First-principles data

formula	space group	system	theory	density of states within about 0.2 eV of the Fermi energy [states/eV per atom]	average Fermi velocity [10⁵ m/s]	DOS spin polarization near EF [%]	largest atomic spin magnetic moment [Bohr magnetons]	experimental value
CoPd	R-3m	at 3 GPa	r2SCAN meta-GGA	0.977	3.943	-74.44	2.052	CoPd (phase not stated) at ambient pressure: ordered moment 2 μB (for Co, neutron diffraction)